[DFT (PBEsol)] HfTi5Rh8In2 (P2/m): formation enthalpy = -0.73 eV per atom
[SevenNet-0 (machine-learned potential)] Hf3TiP4 (11-20) (P3m1), 7.2 Å thick film: surface formation energy = 1.47 J m-2
[WC] Cu21SiGe2 (Immm) (remark: doubtful: it includes the strain energy of another functional's geometry): E_mix (ref. Cu7Si and Cu7Ge, both Fm-3m) = -0.364 meV atom⁻¹
[MS1] Rb2AsP2 (Fmmm), neutral P vacancy, 30-atom cell, from the pure elements (remark: doubtful: it includes the strain energy of another functional's geometry): formation energy E_f = 1.13 eV
[SevenNet-l3i5 (machine-learned potential)] LaZn3Al (I4mm): bulk modulus K = 60 GPa
[PET-MAD-S 1.6 (machine-learned potential)] Ba2SnTiO6 (Fm-3m), scandium at the titanium position, 1 of 4 replaced: substitutional energy = 0.86 eV
[HSE06 hybrid DFT] Rb2RuCl4Br2 (100) (I4/mmm), 14.2 Å thick film: highest spin magnetic moment among all atomic sites = 1.567 μ_B
[MACE-MPA-0 (machine-learned potential)] BaPt2AsSb (P21/m), (010) surface, 9.3 Å film: surface formation energy = 0.61 J m-2
[MACE-MPA-0 (machine-learned potential)] Ti6TeSe5 (Cmm2) (remark: doubtful: it includes the strain energy of another functional's geometry): E_mix (ref. TiTe and TiSe, both P4/nmm) = 8.277 meV atom⁻¹
[TASK] HfZrSnS6 (R3): m_h* (harmonic average over directions) = 1.067 mₑ
[DFT-LDA] Ca2Pt3Cu (R-3m), neutral Pt-on-Ca antisite, 24-atom cell: electronic density of states near the Fermi level (within about 0.4 eV) = 0.459 states/eV per atom
[r²SCAN+rVV10] Mg4NiO5 (C2/m): net magnetic moment μ = 0.20 μ_B/atom
[MS0] ZrCoCu2 (100) (I4/mmm), 5.4 Å thick film: theoretical E_g = 0.00 eV
[HSE06 hybrid DFT] Zr4TiZn (100) (Cmmm), 10.8 Å thick film (remark: doubtful: it includes the strain energy of another functional's geometry): surface formation energy = 1.60 J m-2
[revTPSS] InGa5Al2P8 (Pm), neutral H interstitial, 32-atom cell, from the pure elements (remark: doubtful: it includes the strain energy of another functional's geometry): formation energy E_f = 2.04 eV
[r2SCAN meta-GGA] Pb6SSe5 (C2/m): theoretical E_g = 0.68 eV